Relaxed structures from a DFT study of interstitial O at the Σ5 (310)[001] symmetric tilt grain boundary in CsCl-type NiAl

They can include metastable forms and reference structures, such as a clean host or a free molecule. Learned potentials proposed many of the starting structures, and made any amorphous part.

A slab (84 Al and 84 Ni atoms, net moment 1.6 μB), relaxed in r2SCAN with the first 24 atoms held:
168
Lattice="8.5913 0 0 0 9.056 0 0 0 38.56" pbc="T T F"
Al 1.433 8.987 15.665
Al 4.297 8.987 15.665
Al 7.16 8.987 15.665
Al 1.433 2.622 16.239
Al 4.297 2.622 16.239
Al 7.16 2.622 16.239
Ni 0.001 7.125 16.329
Ni 2.865 7.125 16.329
Ni 5.728 7.125 16.329
Ni 0.001 0.925 17.533
Ni 2.865 0.925 17.533
Ni 5.728 0.925 17.533
Al 1.433 5.325 17.505
Al 4.297 5.325 17.505
Al 7.16 5.325 17.505
Ni 0.001 7.131 18.692
Ni 2.865 7.131 18.692
Ni 5.728 7.131 18.692
Al 1.433 2.632 18.786
Al 4.297 2.632 18.786
Al 7.16 2.632 18.786
Al 1.433 8.985 19.389
Al 4.297 8.985 19.389
Al 7.16 8.985 19.389
Al 7.597 6.334 6.229
Al 4.209 8.803 6.514
Al 7.16 8.893 6.519
Al 1.241 8.495 6.619
Ni 8.59 4.322 6.7
Ni 5.891 4.533 6.711
Ni 2.758 4.542 6.75
Al 1.477 2.587 7.271
Al 7.124 2.601 7.307
Al 4.29 2.692 7.255
Ni 5.663 7.159 7.362
Ni 2.903 7.087 7.501
Ni 2.822 0.789 8.134
Ni 0.024 0.828 8.201
Ni 5.692 0.789 8.152
Al 4.373 5.348 8.325
Al 1.225 5.491 8.303
Ni 7.23 5.426 8.446
Al 7.204 7.934 9.113
Ni 0.001 3.444 9.166
Ni 2.847 3.544 9.184
Ni 5.731 3.473 9.171
Al 1.439 8.065 9.242
Al 4.297 8.062 9.217
Al 1.444 1.696 10.035
Al 4.282 1.699 10
Al 7.148 1.657 10.018
Ni 2.852 6.245 10.125
Ni 5.69 6.288 10.188
Ni 0.053 6.299 10.272
Al 7.166 4.459 10.908
Al 1.423 4.42 10.976
Al 4.3 4.425 10.972
Ni 5.739 8.947 10.985
Ni 8.571 8.946 10.987
Ni 2.876 8.978 11.024
Ni 2.87 2.604 11.844
Ni 5.739 2.607 11.817
Ni 8.575 2.598 11.821
Al 4.288 7.172 11.941
Al 1.455 7.185 11.967
Al 7.148 7.18 11.954
Al 1.423 0.812 12.776
Al 4.311 0.812 12.775
Al 7.157 0.806 12.776
Ni 2.866 5.335 12.789
Ni 5.733 5.343 12.788
Ni 8.587 5.35 12.798
Al 7.16 3.537 13.648
Al 1.429 3.534 13.657
Al 4.302 3.535 13.659
Ni 2.871 8.102 13.781
Ni 5.726 8.1 13.786
Ni 8.59 8.104 13.787
Ni 2.866 1.691 14.534
Ni 5.731 1.694 14.536
Ni 8.589 1.694 14.534
Al 1.435 6.256 14.605
Al 4.296 6.254 14.601
Al 7.158 6.256 14.606
Ni 0.001 4.483 15.486
Ni 2.866 4.482 15.504
Ni 5.728 4.482 15.498
Ni 0.002 4.507 19.498
Ni 2.865 4.507 19.497
Ni 5.729 4.507 19.498
Al 1.433 6.271 20.427
Al 4.297 6.27 20.427
Al 7.161 6.271 20.427
Ni 0.001 1.698 20.487
Ni 2.865 1.699 20.487
Ni 5.729 1.698 20.487
Al 1.434 3.563 21.345
Al 4.297 3.563 21.345
Al 7.161 3.563 21.345
Ni 0.002 8.091 21.275
Ni 2.865 8.091 21.274
Ni 5.729 8.091 21.275
Ni 0.002 5.371 22.234
Ni 2.866 5.371 22.236
Ni 5.729 5.371 22.234
Al 1.434 0.814 22.254
Al 4.297 0.815 22.254
Al 7.161 0.814 22.254
Ni 0.002 2.645 23.149
Ni 2.866 2.645 23.149
Ni 5.73 2.645 23.149
Al 1.434 7.181 23.131
Al 4.298 7.181 23.13
Al 7.162 7.181 23.131
Al 1.434 4.464 24.048
Al 4.298 4.464 24.048
Al 7.162 4.464 24.048
Ni 0.003 8.975 24.059
Ni 2.866 8.975 24.059
Ni 5.73 8.975 24.059
Al 1.435 1.743 24.945
Al 4.299 1.744 24.945
Al 7.162 1.743 24.945
Ni 0.003 6.266 24.961
Ni 2.867 6.266 24.962
Ni 5.73 6.266 24.961
Ni 0.003 3.557 25.851
Ni 2.867 3.557 25.85
Ni 5.731 3.557 25.851
Al 1.435 8.073 25.861
Al 4.299 8.073 25.861
Al 7.163 8.072 25.861
Ni 0.003 0.86 26.746
Ni 2.867 0.86 26.746
Ni 5.731 0.86 26.746
Al 1.435 5.348 26.796
Al 4.299 5.348 26.796
Al 7.163 5.348 26.795
Al 1.436 2.678 27.666
Al 4.3 2.678 27.666
Al 7.163 2.678 27.666
Ni 0.004 7.144 27.661
Ni 2.868 7.144 27.66
Ni 5.731 7.144 27.661
Al 1.436 8.983 28.519
Al 4.3 8.983 28.519
Al 7.163 8.983 28.519
Ni 0.004 4.468 28.676
Ni 2.868 4.468 28.675
Ni 5.731 4.468 28.676
Ni 0.004 1.725 29.398
Ni 2.867 1.725 29.398
Ni 5.731 1.725 29.398
Al 1.436 6.289 29.569
Al 4.299 6.289 29.569
Al 7.163 6.289 29.569
Ni 0.004 8.129 30.229
Ni 2.868 8.129 30.229
Ni 5.731 8.129 30.229
Al 1.436 3.507 30.441
Al 4.3 3.507 30.441
Al 7.163 3.507 30.442
Al 1.436 0.707 31.291
Al 4.3 0.707 31.291
Al 7.164 0.708 31.291
Ni 0.004 2.458 32.028
Ni 2.868 2.458 32.028
Ni 5.731 2.458 32.028

A slab (84 Al and 84 Ni atoms, net moment 1.6 μB), relaxed in r2SCAN with the first 24 atoms held:
168
Lattice="8.5913 0 0 0 9.056 0 0 0 38.56" pbc="T T F"
Al 1.433 8.987 15.665
Al 4.297 8.987 15.665
Al 7.16 8.987 15.665
Al 1.433 2.622 16.239
Al 4.297 2.622 16.239
Al 7.16 2.622 16.239
Ni 0.001 7.125 16.329
Ni 2.865 7.125 16.329
Ni 5.728 7.125 16.329
Ni 0.001 0.925 17.533
Ni 2.865 0.925 17.533
Ni 5.728 0.925 17.533
Al 1.433 5.325 17.505
Al 4.297 5.325 17.505
Al 7.16 5.325 17.505
Ni 0.001 7.131 18.692
Ni 2.865 7.131 18.692
Ni 5.728 7.131 18.692
Al 1.433 2.632 18.786
Al 4.297 2.632 18.786
Al 7.16 2.632 18.786
Al 1.433 8.985 19.389
Al 4.297 8.985 19.389
Al 7.16 8.985 19.389
Al 7.457 5.701 6.131
Al 4.292 8.763 6.519
Al 1.513 8.859 6.508
Al 7.11 8.868 6.487
Ni 2.982 4.524 6.747
Ni 5.594 4.489 6.695
Al 4.291 2.598 7.266
Al 1.5 2.69 7.314
Al 7.146 2.834 7.346
Ni 5.763 7.087 7.376
Ni 0.024 7.263 7.378
Ni 2.84 7.08 7.452
Ni 8.576 0.923 8.031
Ni 2.903 0.819 8.205
Ni 5.723 0.824 8.178
Al 1.239 5.333 8.198
Ni 7.199 5.311 8.428
Al 4.347 5.399 8.424
Ni 0.039 3.439 9.201
Ni 2.854 3.538 9.208
Ni 5.689 3.489 9.216
Al 7.167 8.023 9.167
Al 1.433 8.091 9.191
Al 4.301 8.055 9.191
Al 1.437 1.678 10.03
Al 4.293 1.698 10.044
Al 7.168 1.666 10.015
Ni 2.825 6.26 10.128
Ni 0.035 6.31 10.159
Ni 5.723 6.304 10.197
Al 7.174 4.452 10.917
Al 1.422 4.435 10.975
Al 4.291 4.44 11.004
Ni 5.741 8.949 10.996
Ni 8.587 8.949 11.024
Ni 2.865 8.961 11.01
Ni 5.744 2.611 11.827
Ni 8.585 2.595 11.833
Ni 2.859 2.608 11.856
Al 1.433 7.174 11.942
Al 4.287 7.17 11.934
Al 7.171 7.177 11.948
Al 1.43 0.808 12.784
Al 4.304 0.81 12.777
Al 7.158 0.807 12.784
Ni 2.857 5.346 12.799
Ni 8.587 5.344 12.789
Ni 5.743 5.35 12.79
Al 1.428 3.537 13.664
Al 4.301 3.54 13.664
Al 7.162 3.538 13.654
Ni 0.002 8.1 13.788
Ni 2.866 8.094 13.769
Ni 5.728 8.096 13.778
Ni 0 1.695 14.537
Ni 2.868 1.691 14.535
Ni 5.728 1.695 14.534
Al 1.431 6.256 14.605
Al 4.298 6.255 14.601
Al 7.162 6.256 14.606
Ni 0 4.483 15.503
Ni 2.865 4.486 15.506
Ni 5.73 4.484 15.502
Ni 0.001 4.506 19.498
Ni 2.866 4.507 19.498
Ni 5.729 4.506 19.5
Al 1.433 6.27 20.427
Al 4.297 6.271 20.428
Al 7.161 6.27 20.427
Ni 0.001 1.699 20.488
Ni 2.865 1.698 20.487
Ni 5.729 1.698 20.487
Al 1.434 3.563 21.345
Al 4.297 3.562 21.346
Al 7.161 3.563 21.346
Ni 0.002 8.091 21.274
Ni 2.865 8.091 21.274
Ni 5.729 8.09 21.275
Ni 0.002 5.371 22.235
Ni 2.866 5.371 22.235
Ni 5.729 5.371 22.234
Al 1.434 0.814 22.254
Al 4.297 0.814 22.254
Al 7.161 0.814 22.254
Ni 0.003 2.644 23.149
Ni 2.866 2.645 23.149
Ni 5.73 2.644 23.149
Al 1.434 7.18 23.13
Al 4.298 7.18 23.13
Al 7.162 7.18 23.13
Al 1.434 4.463 24.048
Al 4.298 4.463 24.048
Al 7.162 4.463 24.048
Ni 0.003 8.975 24.058
Ni 2.867 8.975 24.059
Ni 5.73 8.975 24.059
Al 1.435 1.743 24.945
Al 4.299 1.743 24.945
Al 7.162 1.743 24.945
Ni 0.003 6.265 24.961
Ni 2.867 6.265 24.961
Ni 5.731 6.265 24.961
Ni 0.003 3.556 25.85
Ni 2.867 3.556 25.851
Ni 5.731 3.556 25.851
Al 1.435 8.072 25.861
Al 4.299 8.072 25.861
Al 7.163 8.072 25.861
Ni 0.003 0.859 26.746
Ni 2.867 0.859 26.746
Ni 5.731 0.859 26.746
Al 1.435 5.348 26.795
Al 4.299 5.348 26.795
Al 7.163 5.348 26.795
Al 1.436 2.677 27.666
Al 4.3 2.677 27.666
Al 7.163 2.677 27.666
Ni 0.004 7.143 27.66
Ni 2.868 7.143 27.66
Ni 5.731 7.143 27.66
Al 1.436 8.982 28.519
Al 4.3 8.982 28.519
Al 7.163 8.982 28.519
Ni 0.004 4.467 28.675
Ni 2.868 4.467 28.675
Ni 5.732 4.467 28.675
Ni 0.004 1.724 29.398
Ni 2.868 1.724 29.398
Ni 5.731 1.724 29.398
Al 1.436 6.289 29.568
Al 4.3 6.288 29.568
Al 7.163 6.289 29.568
Ni 0.004 8.129 30.229
Ni 2.868 8.128 30.229
Ni 5.731 8.129 30.229
Al 1.436 3.507 30.441
Al 4.3 3.507 30.441
Al 7.163 3.506 30.441
Al 1.436 0.706 31.291
Al 4.3 0.706 31.291
Al 7.164 0.706 31.291
Ni 0.004 2.457 32.028
Ni 2.868 2.457 32.028
Ni 5.732 2.457 32.028
